DFT results

compound & space group & case & theory & result \\
\hline
AgSi₂P₃ & Cmc2₁ & - & HSEsol & net moment 0.00 μB per atom \\
NiCo₇Fe₈ & Pm3̄m & - & r2SCAN & shear modulus 105 GPa; Young's modulus 268 GPa \\
BiMgZnAlTe2 & P3m1 & (10-12) surface & r2SCAN+rVV10 & surface energy 0.60 J/m² \\
Nb₃YO₆ & R32 & - & DD-RSH-CAM with spin-orbit coupling & theoretical excess of the least direct gap over the band gap by DD-RSH-CAM 0.24 eV \\
Be₂Nb₂ZrGe₂ & Immm & - & PBEsol & density 7.19 g/cm³; energy above competing phases 20 meV/atom; states at Fermi level 0.25 per eV per atom \\
(101̄0)-oriented Al₂KGeAs surface & P6₃mc & - & r2SCAN+rVV10 & ionization potential 3.29 eV \\
barium nickel pyrophosphate & Pnma & - & HSE06 & theoretical band gap 3.55 eV \\
TiFeBiPbO₆ & R3 & - & r2SCAN+U & energy of formation -2.01 eV per atom \\